Calculated properties

Er-doped polar orthorhombic ZrO2 (Pca2₁) with Er on 6.25% of cation sites and charge-compensating vacancies on 1.56% of O sites, clamped to the polar phase's (111) plane at 0% biaxial strain, in its own lowest orientation, one quasi-random Zr30Er2O63 cell
functional: r2SCAN+rVV10
effective coordination of Er atoms: 6.4
average first-shell bond length of Er: 2.251 Å
effective coordination of Zr atoms: 6.6
average first-shell bond length of Zr: 2.144 Å
effective coordination of O atoms: 3.4
average first-shell bond length of O: 2.147 Å